{"compound": "bare C54-TiSi2(001)", "system": "surface Ti atom (bonded to 8 Si, and to F of the adsorbate; level with the adsorbate-free surface's top heavy atom) beside intact adsorbed hexafluoroacetylacetone (enol), coverage 0.64 per nm²", "method": "r2SCAN ΔSCF on r2SCAN+rVV10 geometries", "remark": "its lab check passed, but had no case like this; the thin slab distorts; the surface is metastable, as it has a lower form", "binding energy offset of the titanium 2p3/2 photoemission peak from the substrate's own peak [eV]": 0.53, "initial-state contribution to the Ti 2p3/2 core-level shift relative to the substrate peak [eV]": 0.90, "final-state term of ΔE_B(Ti 2p3/2) relative to the substrate peak [eV]": -0.37}
{"compound": "clean (100) surface of TiN", "system": "surface Ti atom (bonded to 5 N, and to Cl of the adsorbate; 0.1 Å below the adsorbate-free surface's top heavy atom; one of 2 alike) beside reacted SiH2Cl2 (split into ClH2Si (on Ti) and Cl (on Ti)), coverage 0.86 × 10¹⁴ cm⁻²", "method": "PBEsol ΔSCF on r2SCAN+rVV10 geometries", "remark": "its lab check passed, but had no case like this; other products may be lower", "binding energy offset of the titanium 2p3/2 photoemission peak from the substrate's own peak [eV]": 0.19}